[HSEsol] BiSbTe3 (P21/m), sheet, 2 layers: ionization potential (IP) = 5.09 eV
[HSE06@PBE] tsumgallite (HGaO2), (010)-oriented surface, 7.4 Å thick: electron affinity (EA) = 3.67 eV
[r²SCAN+rVV10] (001) orthorhombic nickel diantimonide surface (Pnnm, No. 58), 11.7 Å thick: D(E) averaged from about 0.2 eV below to about 0.2 eV above E_F = 0.515 states/eV per atom
[LDA] NbW3TeS3Se4, free-standing 2D crystal (remark: doubtful: it includes the strain energy of another functional's geometry): formation energy from the elements = -0.69 eV atom⁻¹
[PBEsol] (11-20) wurtzite gallium phosphide surface, 3.8 Å thick: ionization potential (IP) = 5.80 eV; vs expt.: GaP (F-43m): ionisation energy 5.83 eV (photothreshold)
[PBEsol] tetragonal WTiO4 (P-421m, No. 113), neutral point defect Ti_W, simulation box of 24 atoms: mean radial displacement of the defect's first coordination shell (positive outward) = 0.014 Å, maximum host-atom displacement Δr_max = 0.122 Å
[PBEsol] Ti2InN MAX phase, point defect S_N, 1-in-8 replacement: cell length a = 3.095 Å, lattice constant c = 13.93 Å, average of the 6 shortest interatomic distances from the doping site = 2.263 Å, relative change in mean atomic volume = 3.037 %
[revPBE] (111) L12 Pd3Fe surface, 8.8 Å thick (remark: doubtful: it includes the strain energy of another functional's geometry): E_surf = 1.31 J m-2